Simulation summary

HfSnSe4 (space group C2/m), sheet, 2 layers
functional: PET-MAD-S 1.6+D3(BJ) (machine-learned potential)
cleavage energy: 0.32 J/m2

WSSe (space group P-3m1), sheet, 4-layer slab
functional: MACE-MPA-0+D3(BJ) (machine-learned potential)
cleavage energy: 0.48 J/m2